Computed values

Sr4Mn3O10 in Cmce by HSE06 → optical dielectric constant 4.54, refraction index 2.13, birefringence 0.146, sub-bandgap reflectance 0.130, electronic polarizability 27.6 Å³ per formula unit
LaMg2TaN4 in Pmn21 by r2SCAN → optical dielectric constant 5.42, ionic contribution to the dielectric constant 7.37, refraction index 2.33, birefringence 0.138, sub-bandgap reflectance 0.159, electronic polarizability 17.1 Å³ per formula unit
BaB4S7 in Pmn21 by r2SCAN → optical dielectric constant 5.94, ionic contribution to the dielectric constant 3.61, refraction index 2.44, birefringence 0.034, sub-bandgap reflectance 0.175, electronic polarizability 29.8 Å³ per formula unit
Sr3P2S8 in R-3c by HSE06 → optical dielectric constant 3.88, refraction index 1.97, birefringence 0.012, sub-bandgap reflectance 0.107, electronic polarizability 39.4 Å³ per formula unit
full-Heusler Fe2TaAl in Fm-3m by HSE06 → optical dielectric constant 19.5, refraction index 4.41, birefringence 0.000, sub-bandgap reflectance 0.398, electronic polarizability 10.4 Å³ per formula unit
Ag5VO4F2 in Amm2 by HSE06 → optical dielectric constant 4.39, refraction index 2.10, birefringence 0.090, sub-bandgap reflectance 0.125, electronic polarizability 21.8 Å³ per formula unit
Zn3Te2Se in Cc by HSE06 → optical dielectric constant 6.97, refraction index 2.64, birefringence 0.005, sub-bandgap reflectance 0.203, electronic polarizability 24.9 Å³ per formula unit
scandium(III) telluride in R-3 by r2SCAN and r2SCAN+rVV10 → optical dielectric constant 12.1, ionic contribution to the dielectric constant 10.9, refraction index 3.48, birefringence 0.041, sub-bandgap reflectance 0.306, electronic polarizability 28.2 Å³ per formula unit
SrMg5Bi4 in P-3m1 by r2SCAN and r2SCAN+rVV10 → optical dielectric constant 12.2, ionic contribution to the dielectric constant 10.2, refraction index 3.50, birefringence 0.097, sub-bandgap reflectance 0.308, electronic polarizability 55.8 Å³ per formula unit
tetragonal potassium hexachlorostannate(IV) by HSE06 → optical dielectric constant 2.79, refraction index 1.67, birefringence 0.005, sub-bandgap reflectance 0.063, electronic polarizability 21.5 Å³ per formula unit [expt.: K2SnCl6 (I1_1 type, Fm-3m): refractive index = 1.6574 (at 589 nm)]
calcium orthostannate in Pbam by HSE06 → optical dielectric constant 3.49, refraction index 1.87, birefringence 0.056, sub-bandgap reflectance 0.092, electronic polarizability 9.87 Å³ per formula unit
SrTeO4 in Pbcn by HSE06 → optical dielectric constant 3.02, refraction index 1.74, birefringence 0.114, sub-bandgap reflectance 0.073, electronic polarizability 8.89 Å³ per formula unit
KYS2 in R-3m by HSE06 → optical dielectric constant 4.31, refraction index 2.08, birefringence 0.220, sub-bandgap reflectance 0.122, electronic polarizability 12.8 Å³ per formula unit
Cu2FeF9 in P-3m1 by r2SCAN+U and HSE06 → optical dielectric constant 3.72, ionic contribution to the dielectric constant 3.63, refraction index 1.93, birefringence 0.010, sub-bandgap reflectance 0.101, electronic polarizability 18.2 Å³ per formula unit
LiPr2OsO6 in P21/c by r2SCAN and HSE06 → optical dielectric constant 4.68, ionic contribution to the dielectric constant 13.9, refraction index 2.16, birefringence 0.052, sub-bandgap reflectance 0.135, electronic polarizability 16.2 Å³ per formula unit
strontium nitride hydride in R-3m by HSE06 → optical dielectric constant 4.71, refraction index 2.17, birefringence 0.052, sub-bandgap reflectance 0.136, electronic polarizability 10.5 Å³ per formula unit